PBE run on PdAu6CuIn2 (space group P3m1) finished: crystallographic density Dx = 13.04 g/cm3, mean nearest-neighbour distance = 2.715 angstrom, a-axis lattice constant = 4.537 angstrom, lattice parameter c = 11.29 angstrom, mean distance d_avg of the 11 nearest atoms from the Cu site = 2.955 angstrom
PBE run on MgCdW2O8 (space group P2) finished: crystallographic density Dx = 7.208 g/cm3, mean nearest-neighbour distance = 1.902 angstrom, a-axis lattice constant = 4.898 angstrom, b-axis length = 5.884 angstrom, lattice parameter c = 5.056 angstrom, conventional unit cell angle β = 91.13 °
PBEsol run on ZnNiO2 (space group R-3m) finished: crystallographic density Dx = 6.946 g/cm3, mean nearest-neighbour distance = 2.096 angstrom, a-axis lattice constant = 2.984 angstrom, lattice parameter c = 14.52 angstrom, mean distance d_avg of the 6 nearest atoms from the Zn site = 2.124 angstrom
PBE run on MgZnO2 (space group P3m1) finished: crystallographic density Dx = 4.114 g/cm3, mean nearest-neighbour distance = 1.996 angstrom, a-axis lattice constant = 3.300 angstrom, lattice parameter c = 5.208 angstrom, mean distance d_avg of the 4 nearest atoms from the O site = 1.999 angstrom